{"compound": "Nb10MoW", "space_group": "C2/m", "method": "WC", "calculated electronic band gap [eV]": 0.0}
{"compound": "Hf4TaNb3N8", "space_group": "Pm", "system": "neutral Hf vacancy (site 2 of 4), 32-atom cell", "method": "r²SCAN-L", "density of electronic states g(E) within roughly 0.4 eV on either side of the Fermi level [states/eV per atom]": 0.347}
{"compound": "HfPd5Al", "space_group": "P4/mmm", "system": "point defect Pt_Pd (12-fold site), 1 in 20", "method": "PBEsol", "density of electronic states g(E) within roughly 0.4 eV on either side of the Fermi level [states/eV per atom]": 0.224}
{"compound": "YAgS2", "space_group": "P212121", "system": "point defect Zr_Y, 25% Zr", "method": "r2SCAN", "remark": "doubtful: the moment doesn't fit the electron count, so bands are partly filled on this k-mesh", "calculated maximum bandgap in the neighbourhood of the Fermi energy [eV]": 1.005, "calculated E_LUMO − E_HOMO [eV]": 0.000}
{"compound": "Pt2SSe2Te", "space_group": "P21", "system": "atomically thin sheet, 3 layers", "method": "r²SCAN+rVV10", "energy of cleavage [J/m^2]": 0.4}
{"compound": "MgPdGa(10-10) surface", "space_group": "P-62m", "system": "8.5 Å film", "method": "HSEsol", "work function [eV]": 4.3}
{"compound": "n = 2 Ruddlesden–Popper Sr3Ti2O7", "system": "point defect As_O (site 2 of 3), 1 in 14", "method": "r²SCAN-L", "net magnetic moment of the simulation cell (spin only) [Bohr magnetons]": 1.002, "max. atomic spin moment ms [Bohr magnetons]": 0.359}
{"compound": "Be12Mo", "space_group": "I4/mmm", "system": "point defect V_Be⁰ (14-fold site), 52-atom cell", "method": "PBEsol", "density of electronic states g(E) within roughly 0.4 eV on either side of the Fermi level [states/eV per atom]": 0.188}
{"compound": "Sr2AuIn6", "space_group": "P-3m1", "system": "point defect Ag_In, 1 in 36", "method": "HSE12s", "density of electronic states g(E) within roughly 0.4 eV on either side of the Fermi level [states/eV per atom]": 0.458}
{"compound": "Sc5ZrP6(0 1 0) surface", "space_group": "C2/m", "system": "5.6 Å film", "method": "PBEsol", "work function [eV]": 4.0}
{"compound": "LiMgH3(11-20) surface", "space_group": "R-3", "system": "7.4 Å film", "method": "r2SCAN", "calculated electronic band gap [eV]": 3.8}
{"compound": "BeCd3TeSe3", "space_group": "R3m", "method": "PBEsol", "remark": "doubtful", "average high-frequency dielectric constant": 7.885, "n∞ (orientational average)": 2.808}
{"compound": "ZrTiAg(1 1 0) surface", "space_group": "I4mm", "system": "8.7 Å film", "method": "PBEsol", "calculated electronic band gap [eV]": 0.0}
{"compound": "YHf2N3", "space_group": "C2/m", "system": "point defect C_N (site 1 of 2), 1 in 15", "method": "HSE06", "substitution energy [eV]": 1.4}
{"compound": "Ga3Al5As8", "space_group": "Pm", "system": "point defect V_As⁰ (site 8 of 8), 32-atom cell, from the pure elements", "method": "r2SCAN", "formation energy [eV]": 4.1}
{"compound": "InGa7Se4S4", "space_group": "Pm", "system": "point defect Bi_Se (site 3 of 4), 1 in 8", "method": "LDA", "calculated maximum bandgap in the neighbourhood of the Fermi energy [eV]": 0.638, "calculated E_LUMO − E_HOMO [eV]": 0.000}
{"compound": "Mg4ZnHg3F8", "space_group": "R-3m", "method": "r2SCAN", "atomic volume [Å³/atom]": 17}
{"compound": "CsCdTlCl6", "space_group": "P312", "system": "point defect V_Cl⁰, 27-atom cell", "method": "HSE06", "calculated maximum bandgap in the neighbourhood of the Fermi energy [eV]": 1.871, "calculated E_LUMO − E_HOMO [eV]": 1.037, "net magnetic moment of the simulation cell (spin only) [Bohr magnetons]": 1, "max. atomic spin moment ms [Bohr magnetons]": 0.309}
{"compound": "Al2SiS", "space_group": "I-42d", "system": "point defect Zn_Al, 1 in 32", "method": "r²SCAN0", "calculated E_LUMO − E_HOMO [eV]": 1.612, "net magnetic moment of the simulation cell (spin only) [Bohr magnetons]": 1, "max. atomic spin moment ms [Bohr magnetons]": 0.114}
{"compound": "InGa3PSb3", "space_group": "Amm2", "method": "B3PW91", "calculated maximum bandgap in the neighbourhood of the Fermi energy [eV]": 0.822, "calculated E_LUMO − E_HOMO [eV]": 0.822}
{"compound": "Rh3Pt(1 1 0) surface", "space_group": "P4/mmm", "system": "3.8 Å film", "method": "r2SCAN", "calculated electronic band gap [eV]": 0.0}
{"compound": "YCuSi", "space_group": "P63/mmc", "system": "Ge substituting for Si, 1 in 8", "method": "PBEsol", "substitution energy [eV]": 0.0}
{"compound": "Zr3Sc5Pb8", "space_group": "Cm", "method": "MS-B86bl", "remark": "doubtful: it includes the strain energy of another functional's geometry", "ΔEf [eV atom⁻¹]": -0.3}
{"compound": "MnP-type VS(0 1 0) surface", "system": "6.3 Å film", "method": "r2SCAN", "calculated electronic band gap [eV]": 0.0}
{"compound": "Cu2NiAsS4", "space_group": "I-42m", "method": "MACE-MPA-0 (machine-learned potential)", "remark": "without LO-TO splitting", "highest-frequency Γ mode without LO–TO splitting [cm^-1]": 282}
{"compound": "Ta5Nb7", "space_group": "Cmmm", "system": "neutral Nb-on-Ta antisite (site 2 of 3), 24-atom cell", "method": "PBEsol", "density of electronic states g(E) within roughly 0.4 eV on either side of the Fermi level [states/eV per atom]": 1.363}
{"compound": "Ni3CuAl4", "space_group": "Im-3m", "system": "point defect Al_Cu⁰, 32-atom cell", "method": "r2SCAN", "density of electronic states g(E) within roughly 0.4 eV on either side of the Fermi level [states/eV per atom]": 0.299}
{"compound": "Zr2C", "space_group": "P-3m1", "system": "point defect V_Zr⁰, 27-atom cell", "method": "HISS", "density of electronic states g(E) within roughly 0.4 eV on either side of the Fermi level [states/eV per atom]": 0.500}
{"compound": "Nb6W", "space_group": "C2/m", "method": "r2SCAN", "atomic volume [Å³/atom]": 18}
{"compound": "Cu3Nb2O8", "space_group": "P-1", "system": "point defect Ti_Nb, 1 in 4", "method": "PBEsol", "remark": "not the ground state", "substitution energy [eV]": 0.1}
{"compound": "GeSiC2", "space_group": "R3m", "system": "point defect V_Ge⁰, 28-atom cell", "method": "r²SCAN+D3(BJ)", "maximum host-atom displacement Δr_max [Å]": 0.164}
{"compound": "Zr8Al2C3N3", "space_group": "P-3m1", "system": "point defect V_N⁰ (site 1 of 2), 48-atom cell, from the pure elements", "method": "HSE06", "remark": "doubtful: it includes the strain energy of another functional's geometry", "formation energy [eV]": 3.4}